formula, space group, theory, remark, result, lab value
monoclinic La₄BiAsSe₂, P2/m, r2SCAN+rVV10, -, L* 61; a* coordinate in CIELAB color space -3; colour coordinate b* -2; chroma C* 4, -
Zr4Zn2C, Fd-3m, r2SCAN meta-GGA, -, Zr 4d electron count per atom (filled states) 3.2; occupied Zr 4d band centre relative to E_F -1.77 eV; Zn 3d electron count per atom (filled states) 9.9; occupied Zn 3d band centre relative to E_F -7.32 eV; C 2p electron count per atom (filled states) 3.3; occupied C 2p band centre relative to E_F -2.77 eV, -
monoclinic BaCu₂Zn₂, C2/c, r2SCAN meta-GGA, -, unscreened intraband plasma energy 3.66 eV; lowest of the three principal unscreened plasma energies 3.49 eV; lowest plasmon excitation energy 10.15 eV; LSPR quality factor −ε′/ε″ (λ = 633 nm) 0.64; α_s (opaque sample) 35 %; visible light transmission (VLT) through a 10 nm film 38 %, -
trigonal Li₆Hf₂ZrN₆, P-31m, r2SCAN meta-GGA, -, enthalpy of formation -1.34 eV per atom, -
CeAl(BO3)2, R-3, HSE06 hybrid DFT, -, largest magnitude of the magnetisation integrated over one Ce-centred atomic sphere 0.95 Bohr magnetons, -
orthorhombic K₄TlF₅, Immm, r2SCAN meta-GGA, -, DOS effective mass m_d* of the conduction band 3.3 m0; 300 K effective density of conduction-band states N_C 1.5e+20 cm^-3; energy difference between the first and second conduction bands 1.53 eV; hole effective mass 1.1 m0; density of states effective mass of holes 2.5 m0; hole effective density of states (Nv) at 300 K 1e+20 cm^-3, -
orthorhombic CeRu₂CP, Cmcm, r2SCAN meta-GGA, -, net magnetization 0.00 Bohr magnetons per atom, -
tetragonal elemental bismuth (Bi), I4/mmm, r2SCAN+rVV10, -, mean atoms-in-molecules (AIM) basin volume for Bi 33.5 Å3, -
monoclinic PtSbSe₄, C2/m, r2SCAN+rVV10, -, Re ε_r at 633 nm wavelength 17; imaginary permittivity ε″ at 633 nm 12, -
cubic MoMnRhSi, F-43m, r2SCAN meta-GGA, "metallic, and in good metals electrons carry most of the heat", K/μ 2.09; speed of sound (longitudinal) 6.33 km/s; speed of sound (transverse waves) 3.42 km/s; average sound velocity 3.81 km/s; θ_Debye 478 K; amorphous limit of the lattice thermal conductivity 1.3 W/m·K, -
tetragonal K₄InPu₃O₁₂, I4/mmm, r2SCAN meta-GGA, -, conduction-band effective mass 20.00 m0, -
orthorhombic AgAu₃Sn, Cmcm, r2SCAN meta-GGA, -, mean atoms-in-molecules (AIM) basin volume for Ag 16.4 Å3; mean atoms-in-molecules (AIM) basin volume for Au 20.3 Å3; mean atoms-in-molecules (AIM) basin volume for Sn 17.6 Å3, -
tetragonal SrIrPtGa₂, P4/nmm, r2SCAN meta-GGA, -, C_abs/V of a small sphere in water (400–700 nm) 21 μm²/μm³; C_abs/V of a small sphere in water (700–1350 nm) 5.3 μm²/μm³, -
rhombohedral Cu₃PtO₆, R3, r2SCAN meta-GGA, -, total DOS at the Fermi energy calculated with SOC 0.29 per eV per atom; cohesive energy E_c including the spin-orbit interaction 4.00 eV per atom, -
trigonal Ti₈Au₂C₃N₃, P-3m1, r2SCAN meta-GGA, -, NN Ti–C separation 2.06 Å; NN Ti–N separation 2.08 Å; NN Ti–Au separation 2.85 Å, -
ScZr2FeCu2Al3, Amm2, r2SCAN meta-GGA, -, elastic stiffness C44 40.3 GPa; elastic stiffness C55 79.7 GPa; elastic stiffness C66 85.6 GPa, -
triclinic C₇H₉NO₄S, P-1, r2SCAN+rVV10, -, G-modulus 10.4 GPa; Young's modulus (Y) 26.6 GPa; Poisson's ratio ν 0.28; D_calc 1.76 g/cc; bulk modulus (K) 18.5 GPa; universal anisotropic index 1.6, -
trigonal ScZrPt₂Zn₂, P-3m1, r2SCAN meta-GGA, -, reflection dip wavelength λ_dip 570 nm; reflectivity at the dip 43 %, -
orthorhombic ZrTiAuN, Cmcm, r2SCAN meta-GGA, -, NN Ti–N separation 2.08 Å; NN Zr–N separation 2.24 Å; Au–Au nearest-neighbor distance 2.75 Å, -
monoclinic TaW, C2/m, r2SCAN meta-GGA, -, mean net atomic charge of Ta from Bader analysis 0.42 e; mean net atomic charge of W from Bader analysis -0.42 e, -
orthorhombic calcium magnesium dioxide (CaMgO₂), Pmmn, r2SCAN meta-GGA, -, hole effective mass along b 1.0 m0; m_h* (∥ c) 1.9 m0; hole effective mass along a 2.9 m0, -
tetragonal sulfuryl difluoride (SO₂F₂), P4₁2₁2, r2SCAN+rVV10, -, EFG tensor eigenvalue V_zz for S -11.5 ×10²¹ V/m²; EFG asymmetry (S) 0.29; magnitude of the S quadrupole coupling constant 19.3 MHz; highest S NQR frequency 9.78 MHz; EFG tensor eigenvalue V_zz for O 12.0 ×10²¹ V/m²; EFG asymmetry (O) 0.18, -
orthorhombic ScNiGe₂, Immm, r2SCAN meta-GGA, -, enthalpy of formation -0.62 eV per atom, -
Pb2O3, Pmn21, r2SCAN meta-GGA, -, E_above_hull 93 meV/atom; cohesive energy (E_coh) 3.84 eV per atom; D_calc 10.49 g/cc; formation energy per atom including spin-orbit coupling -0.903 eV per atom, "Pb2O3 (P21/c): density = 10.05 g/cm³ (298 K), formation enthalpy = -491.7 kJ/mol (298 K)"
orthorhombic Sr₃Rh₄Sb₄, Immm, r2SCAN meta-GGA, -, G-modulus 27.1 GPa; Young's modulus (Y) 73.0 GPa; Poisson's ratio ν 0.34; D_calc 7.20 g/cc; bulk modulus (K) 72.7 GPa; universal anisotropic index 0.66, -
C6H10N8O12Sr, C2/c, r2SCAN+rVV10, -, density of states effective mass of holes 7.2 m0; hole effective density of states (Nv) at 300 K 4.9e+20 cm^-3; energy separation between the two highest valence bands 0.00 eV, -
tetragonal LaAu₁₂, I4/mmm, r2SCAN meta-GGA, -, calculated band-gap energy 0.00 eV, -
BeCl2·4H2O, P21/c, r2SCAN+rVV10, -, O 2p electron count per atom (filled states) 5.0; centre of gravity of the occupied O 2p states with respect to the top of the valence band -4.57 eV; H 1s electron count per atom (filled states) 0.4; centre of gravity of the occupied H 1s states with respect to the top of the valence band -6.86 eV; Cl 3p electron count per atom (filled states) 5.6; centre of gravity of the occupied Cl 3p states with respect to the top of the valence band -0.48 eV, -
monoclinic Co₂Pd₈Pt, C2/m, r2SCAN meta-GGA, -, magnitude of the Co spin magnetic moment with spin-orbit coupling 2.33 Bohr magnetons; magnitude of the Pd spin magnetic moment with spin-orbit coupling 0.29 Bohr magnetons; magnitude of the Pt spin magnetic moment with spin-orbit coupling 0.26 Bohr magnetons; total spin moment (SOC included) 6.98 μB per formula unit, -
tetragonal Ba₂CaPt₄Ga₃, P-4m2, r2SCAN meta-GGA, -, plasma frequency 3.81 eV; r.m.s. Fermi speed 4.99 ×10⁵ m/s; bulk resistivity × electron mean free path 18.5 ×10⁻¹⁶ Ω m²; smallest intraband plasma frequency 3.11 eV; largest intraband plasma frequency 4.12 eV; product of resistivity and electron mean free path along the most favourable axis 15.9 ×10⁻¹⁶ Ω m², -
Hf3Co2Zn, P4/mmm, r2SCAN meta-GGA, -, largest sphere-integrated spin magnetic moment 1.49 Bohr magnetons, -
orthorhombic Nb₃CrB₇, Cmcm, r2SCAN meta-GGA, -, net magnetization 0.10 Bohr magnetons per atom, -